Simulation summary

At the HSE06 level, a Si atom (bonded to 2 O at 1.62 to 1.64 Å and 2 Si at 2.33 Å; 0.7 Å into the Si from the interface) in a stack of SiO₂/Si(001) structure after nitridation (remark: one small model of the interface) shows a net charge on Si from ground-state IAO population analysis of 1.07 e.
According to HSE06, a Si atom (bonded to 4 C at 1.83 to 2.01 Å; 0.8 Å into the 4H-SiC from the interface at the Si face (0001) of 4H-SiC) in a stack of SiO2 on the polar faces of 4H-SiC (model 2) (remark: one small model of the interface) has a net charge on Si from ground-state IAO population analysis of 1.01 e.